DFT results

HSE06 gives an added Sb atom (bonded to 3 C at 2.09 to 2.10 Å; 0.5 Å into the 4H-SiC from the interface at the Si face (0001) of 4H-SiC) at a Si dangling bond (backed by three C) with Sb in place of the Si (charge +1; spin moment 1 μB; 0.5 Å into the 4H-SiC from the interface at the Si face (0001) of 4H-SiC) in a stack of SiO2 on the (0001) and (000-1) surfaces of 4H-SiC (remark: one small model of the interface) an antimony partial atomic charge (IAO scheme, ground state) of 1.20 e.